Simulation summary

| formula | system | method | remark | initial-state chemical shift of the In 1s binding energy from its mean in the defect-free film [eV] | initial-state indium 1s core-electron binding energy minus that of the same atom without the defect [eV] |
|---|---|---|---|---|---|
| amorphous In-Zn oxide (In:Zn = 2:1) | In atom (bonded to 5 O; 3.73 Å from the defect) at an O vacancy (charge +2; the missing O was bonded to 3 In and 1 Zn; nearest metals Zn at 2.0 Å, In at 2.4 Å, In at 2.5 Å, In at 2.6 Å and In at 3.3 Å) | DFT-r2SCAN | not checked against measurements; a learned potential made the glass; without the cell's charged background, about 0.2 eV higher per unit of positive charge; with the core hole its sign may differ | -0.25 | 0.12 |